We ran BLYP on the point defect Al_Pt in tetragonal PtPd2NiSi2 (P-4m2) (1 out of 4) (remark: doubtful: it includes the strain energy of another functional's geometry) and found that its energy of substitution is 0.90 eV.

When orthorhombic HfZr2TiS8 (C222) is calculated with GGA-PBEsol, the mean atomic volume is 21.9 Å3/atom.